Computed values

[r2SCAN+rVV10] substrate-free Hf₀.₅Zr₀.₅O₂ film with a thickness of 6 cation layers, cut parallel to the (100) plane of the polar Pca21 crystal, P ∥ c, alternating Hf/Zr planes, 1×2 supercell, unpassivated, 2 Ga_Hf + 1 V_O per 51 Å² cell, dopants in the topmost cation layer of the face with the lower pre-doping vacuum level (remark: not checked against measurements; the doped film is only metastable; the k-mesh can miss a band edge): E_vac − E_VBM at the face with the higher vacuum level before doping = 7.59 eV, ionization energy of the face with the lower pre-doping vacuum level = 7.64 eV, χ at the face whose vacuum level was higher before doping = 3.54 eV, χ at the face whose vacuum level was lower before doping = 3.60 eV, theoretical bandgap energy (counting any surface states) = 4.04 eV
[one-shot HSE06 on r2SCAN+rVV10 orbitals and geometries] C2/m β-Ga₂O₃ as a free-standing (100) film of 6 cation layers, indexed on a 12.2 × 3.0 × 5.8 Å cell, 2×1 cell, bare, doped with 1 Sn for Ga and 1 N for O per 35 Å² cell, dopants in the outermost cation layer (remark: not checked against measurements; the k-mesh can miss a band edge): depth of the valence band maximum below the vacuum level of the face near the dopants = 7.03 eV, ionization potential on the side away from the dopants = 6.93 eV, E_vac − E_CBM at the surface near the dopants = 4.25 eV, electron affinity E_ea of the film face away from the dopants = 4.15 eV, theoretical bandgap energy (counting any surface states) = 2.78 eV
[one-shot HSE06 on r2SCAN+rVV10 orbitals and geometries] free-standing GeO₂ in the rutile structure (P42/mnm, (100) slab, thickness = 6 cation layers), 2×2 lateral supercell (A = 51 Å²), top and bottom surfaces each carrying 3 H₂O (remark: this method missed its lab check; sensitive to the arrangement of H; the k-mesh can miss a band edge): ionization energy (IE) from the bulk VBM to the mean vacuum level of the two faces = 7.67 eV
[r2SCAN+rVV10] free-standing ZrO₂ slab (parent phase: monoclinic P21/c, orientation: (1̄11), cation layers: 6), bare termination, 44 Å² cell containing 1 Ta in place of Zr and 1 N in place of O, at the outermost cation layer (remark: not checked against measurements; the k-mesh can miss a band edge): depth of the valence band maximum below the vacuum level of the face near the dopants = 6.64 eV, ionization potential on the side away from the dopants = 6.84 eV, E_vac − E_CBM at the surface near the dopants = 2.80 eV, electron affinity E_ea of the film face away from the dopants = 3.00 eV, theoretical bandgap energy (counting any surface states) = 3.84 eV